Computed values

When ScGe2SbTe5 (P3m1, #156) is calculated with r²SCAN+rVV10, the lattice constant a is 4.204 Å, the cell length c is 17.09 Å, the ρ_calc is 6.030 g/cm³, the mean NN distance is 2.922 Å, the shortest bond length from Sb to its first coordination sphere is 2.957 Å and the maximum first-shell bond length around antimony is 3.242 Å. When δ′-dititanium nitride (I4_1/amd, #141) (+1.5% isotropic strain within the (110) plane) is calculated with DFT (r2SCAN), the lattice constant a is 4.141 Å, the cell length c is 8.997 Å, the ρ_calc is 4.725 g/cm³, the mean NN distance is 2.068 Å, the shortest bond length from Ti to its first coordination sphere is 2.068 Å and the maximum first-shell bond length around titanium is 2.079 Å. Experimentally, unstrained Ti2N (P42/mnm) has a density of 4.91 g/cm³ (X-ray density). Experimentally, unstrained Ti2N (δ', I41/amd) has a = 4.14, c = 8.805 Å (298 K, nominal composition, outside single-phase range). When zincblende cobalt mononitride is calculated with DFT (r2SCAN), the lattice constant a is 4.220 Å, the ρ_calc is 6.448 g/cm³ and the mean NN distance is 1.827 Å. Experiment gives it a = 4.297 Å (zincblende). When PtAu5 (C2/m) is calculated with DFT (r2SCAN), the lattice constant a is 9.550 Å, the length of lattice vector b is 2.969 Å, the cell length c is 7.995 Å, the ρ_calc is 19.05 g/cm³, the mean NN distance is 2.853 Å and the conventional unit cell angle β is 114.8 °. When Eu2Ag11Cu (Pmc2_1, #26) is calculated with PBE+U, the lattice constant a is 5.731 Å, the length of lattice vector b is 11.26 Å and the cell length c is 9.063 Å. We ran DFT (r2SCAN) on W2Pt2AgAu (Imma) and found that its lattice constant a is 3.951 Å, its length of lattice vector b is 3.959 Å, its cell length c is 24.75 Å, its ρ_calc is 18.23 g/cm³ and its mean NN distance is 2.739 Å. When ZnAl2SnO6 (R3, #146) (R3-type order, 46% pairs of dissimilar atoms) is calculated with hybrid DFT (HSE06), the lattice constant a is 4.987 Å, the cell length c is 13.72 Å, the ρ_calc is 5.631 g/cm³ and the mean NN distance is 1.903 Å. When PbGe3Si14C2 (Pm) (-1% biaxial strain in the (100) plane) is calculated with DFT (r2SCAN), the lattice constant a is 6.615 Å, the length of lattice vector b is 3.758 Å, the cell length c is 15.56 Å, the ρ_calc is 3.651 g/cm³, the mean NN distance is 2.234 Å and the shortest bond length from Ge to its first coordination sphere is 2.248 Å.